Calculated properties

hydroxylated α-cristobalite SiO2(101) (single silanols, 4.9 OH/nm²), band of the antisymmetric C-H stretch of CH3 bonded to C (2 modes per cell) at the reacting site before the step O-Ru(EtCp)* + N2H4 → O-Ru(NHNH2)* + EtCpH (earlier: Ru(EtCp)(dmpd) binds at O-H and loses dmpd as Hdmpd; dmpd = 2,4-dimethylpentadienyl), 1.6 nm² surface cell by rev-vdW-DF2 -> mean bond length ⟨r⟩ of the stretching bonds 1.101 Å